Calculated properties

At the DFT-PBEsol level, Ru2AlCu (space group No. 166) shows a θD^el of 407.0 K. At the DFT-PBEsol level, ordered GaP0.375As0.5Sb0.125 (space group No. 6) shows a θD^el of 349.6 K. At the DFT-PBEsol level, Mg2CuGaTe4 (space group No. 121) shows a θD^el of 198.1 K. At the DFT-PBEsol level, BeAg2I4 (space group I-42m) shows a θD^el of 120.6 K.